Calculated properties

ZnPbMgS3 [Imm2] was studied in LDA, where its mean electron effective mass equals 0.32 electron masses. Within r²SCAN, ordered In0.4Al0.6N [R-3m] (+2.4% biaxial strain in the (0001) plane) is found to have a mean electron effective mass of 0.21 electron masses. GaScCu2O4 [P-3m1] was studied in LDA, where its mean electron effective mass equals 0.47 electron masses. Within GGA-PBE, Ga2AlN3 [P-3m1] (at 8 GPa) is found to have a mean electron effective mass of 0.28 electron masses.